First-principles data

AlN(10-10), with one OH on each top Al and one H on each top N, Hf atom (bonded to 4 Cl, and to 2 O of the surface) of intact adsorbed HfCl4, coverage 1.08 per nm² | r²SCAN+rVV10 (remark: the surface is metastable, as it has a lower form) | shortest Hf-Cl bond distance: 2.35 angstrom | maximum bond distance r_max(Hf–Cl): 2.49 angstrom | length of the Hf-O bond to the substrate: 2.23 angstrom | Δz above the uppermost heavy atom of the adsorbate-free surface: 1.7 angstrom